Simulation summary

According to PBEsol+SOC, ε-Cu3Sn (Pmmn) has a superconducting Tc for a Coulomb pseudopotential of 0.10 of 0.00 K and a superconducting Tc for a Coulomb pseudopotential of 0.16 of 0.00 K.
At the DFT (r2SCAN) level, BaAl2 (Fd-3m) shows a superconducting Tc for a Coulomb pseudopotential of 0.10 of 5.0 K and a superconducting Tc for a Coulomb pseudopotential of 0.16 of 2.4 K.
According to DFT (r2SCAN), Sr2Rh5B4 (Fmmm) has a superconducting Tc for a Coulomb pseudopotential of 0.10 of 8.7 K and a superconducting Tc for a Coulomb pseudopotential of 0.16 of 4.1 K.
At the DFT (r2SCAN) level, Pd5ZnP (P4/mmm) shows a superconducting Tc for a Coulomb pseudopotential of 0.10 of 0.00 K and a superconducting Tc for a Coulomb pseudopotential of 0.16 of 0.00 K.
At the PBEsol+SOC level, La3Ir2B2N3 (I4/mmm) shows a superconducting Tc for a Coulomb pseudopotential of 0.10 of 0.53 K and a superconducting Tc for a Coulomb pseudopotential of 0.16 of 0.00 K.
According to DFT (r2SCAN), LuB2C2 (P4/mbm) has a superconducting Tc for a Coulomb pseudopotential of 0.10 of 6.6 K and a superconducting Tc for a Coulomb pseudopotential of 0.16 of 2.6 K.
At the DFT (r2SCAN) level, TiW3 (P4/mmm) shows a superconducting Tc for a Coulomb pseudopotential of 0.10 of 1.7 K and a superconducting Tc for a Coulomb pseudopotential of 0.16 of 0.43 K.
At the DFT (r2SCAN) level, Y3Cu4Si4 (Immm) shows a superconducting Tc for a Coulomb pseudopotential of 0.10 of 0.00 K and a superconducting Tc for a Coulomb pseudopotential of 0.16 of 0.00 K.